DFT results

LAK on r²SCAN geometries run on zirconium-doped InAs (F-43m) with a dopant concentration of 5.6×10²⁰ atoms/cm³ (3.12% of the indium replaced), periodic array of neutral dopants, at the undoped r2SCAN+rVV10 lattice, site symmetry 222, no spin-orbit coupling (remark: not checked against measurements; another form is close in energy, and other methods may prefer it; dopant states pin the Fermi level, so the carrier count is an estimate) finished: fraction of the conduction band edge state on zirconium = 0.5 %, difference in conduction band edge energy between spin channels (minority minus majority) = 0.010 eV